formula, case, method, remark, ⁷³Ge isotropic HF parameter a [MHz], ⁷³Ge axial hyperfine parameter b (defined by A∥ = a + 2b) [MHz]
Ge-I, "substitutional mercury atom, at the measured lattice, charge 0, spin 1, about C3v symmetry, nucleus: Ge with 4 Ge at 2.44 to 2.45 Å, 6.24 Å from the atom with the most spin, mean of 3 alike", DD-PBE0 on HSE06 geometries, the ground state is unsure; probably depends on the cell's size; sensitive to the k-mesh; the isotropic part lacks core polarization, -1.18, -0.62